r2SCAN ΔSCF on r2SCAN+rVV10 geometries gives a surface Ga atom (bonded to 3 N, and to Ru of the adsorbate; 0.3 Å above the adsorbate-free surface's top heavy atom) beside intact adsorbed RuCp2 on pristine GaN(10-10) (θ = 1.01 nm⁻²) (remark: its lab check passed, but had no case like this; partly dissociated, with a bond stretched by over 18%) a core-level Ga 2p3/2 binding-energy shift (relative to the substrate's own line) of -0.27 eV, an initial-state part of the Ga 2p3/2 shift (relative to the substrate's own line) of -0.07 eV and a final-state (screening) part of the Ga 2p3/2 shift (relative to the substrate's own line) of -0.20 eV.